DFT results

Q: What does r2SCAN meta-GGA give for Si5C4Ge (I-4m2, tetragonal) (+1.5% [001] uniaxial strain)?
A: The average strain perpendicular to the loading direction is -0.384 %.

Task: estimate the DFT-LDA result for SnGeTe2 (Pmn21) (+1.6% biaxial strain in the (010) plane).
Answer: computed E_gap 0.40 eV

Task: estimate the GGA-PBEsol result for CoZnO2 (P3m1, trigonal) (P3m1 atomic arrangement with 33% mixed pairs) (remark: doubtful).
Answer: total magnetic moment per atom 0.74 μB per atom

Q: What does GGA-PBE give for Zr2AgC (P63/mmc, hexagonal)?
A: The computed E_gap is 0.00 eV.

Q: What does optB88-vdW give for Cd5Hg2SeTe6 (Imm2, orthorhombic)?
A: The ΔEf is -0.42 eV per atom.

Task: estimate the GGA-PBE result for CsPbI3 (Pm-3m, cubic).
Answer: computed Eg (direct) 1.254 eV

Task: estimate the GGA-PBE result for TiSn3S8 (R-3m, rhombohedral).
Answer: hole effective mass mh* harmonically averaged over directions 1.000 mₑ

Task: estimate the DFT-LDA result for InGa2As3 (P3m1, trigonal).
Answer: ΔEf -0.26 eV per atom

Task: estimate the PBE+D3 result for a 2D slab of GeSe (both in-plane lattice constants changed by -1%).
Answer: E_strained − E_unstrained 1.572 meV per atom and avg. in-plane σ2D (tension > 0) -0.437 N/m

Q: What does GGA-PBEsol give for Cd3Zn3S5Se (Pmm2, orthorhombic) (at 12 gigapascals)?
A: The lattice parameter a is 3.554 Å, the b is 5.110 Å, the cell length c is 10.81 Å, the density ρ is 6.537 g/cm³, the mean nearest-neighbor separation is 2.469 Å and the distance from selenium to the closest atom in its first coordination shell is 2.555 Å.

Q: What does MACE-MPA-0 (machine-learned potential) give for Ca2PbSnO6 (P4/mmm, tetragonal) (remark: without LO-TO splitting)?
A: The maximum zone-center phonon frequency (no LO-TO splitting) is 763 1/cm.

Q: What does GGA-PBEsol give for SnSi4Ge5 (R3m, rhombohedral) (+1% (0001) biaxial strain)?
A: The density of states within about 0.2 eV of the Fermi energy is 0.059 states/eV per atom, the E_strained − E_unstrained is 1.900 meV per atom and the mean biaxial stress (tension positive) is 1.511 GPa.